Simulation summary

Crystal & Symmetry & Case & Theory & Remark & Result \\
\hline
Hf₅CN₄ & C2/m & (100) surface plane, film 9.2 angstroms in thickness & HSE06 & - & calculated E_g 0.00 eV \\
VMoSi₄ & Cmme & - & r²SCAN & - & incompressibility 202 GPa \\
Ba₄MgAg₂ & P6₃/mmc & - & r2SCAN+SOC & - & electronic density of states near the Fermi level (within about 0.4 eV) 0.913 states/eV per atom \\
Ca2Zn2SiGe & P-6m2 & (11-20) surface, 8.4 Å film & HSE06 & doubtful: it includes the strain energy of another functional's geometry & γ_surf 1.10 J m-2 \\
ordered Ga₂Se₁.₅Te₁.₅ & Cm & neutral Ga antisite on the Te site (Ga_Te) (site 2 of 3), relative to the pure elements, supercell of 30 atoms & PET-OMat-S (machine-learned potential) & - & formation enthalpy 1.42 eV \\
ordered ZnS₀.₇₅Te₀.₂₅ & Amm2 & Se substituting for Te (Se_Te), sublattice concentration 1/4 & r2SCAN+D3(BJ) & - & substitutional energy -1.03 eV \\
dichromium triselenide (Cr₂Se₃) & P-31c & Co substituting for Cr (Co_Cr) (site 2 of 3), sublattice concentration 1/16 & GGA-PBEsol & - & substitutional energy 0.53 eV \\
Fe2CoSnN & P4/mmm & neutral Co-on-Sn antisite, 30-atom cell & PBEsol+DMFT & - & largest screened d-shell local moment in the paramagnetic phase 1.599 μB; largest instantaneous d-electron local moment 2.123 μB \\